ZrRuI6 (space group P31m), Y substituting for Zr, 1 in 6 by DD-r2SCANH -> calculated gap between the highest occupied and lowest unoccupied levels 1.345 eV, total magnetic moment per cell 1 μ_B, maximum atom-resolved spin moment 0.934 μ_B
ScOI (space group C2/m, #12), sheet, 2 monolayers by r2SCAN+D3(BJ) -> m_h* (harmonic average over directions) 0.480 m₀